Computed values

Within r2SCAN+rVV10, PdZrSe2S2 in P-3m1 is found to have an average volume per atom of 22.3 Å3/atom.

Within DFT (r2SCAN), LiCdSb in F-43m is found to have a D_calc of 5.36 g/cc and an atomization energy per atom of 2.21 eV/atom.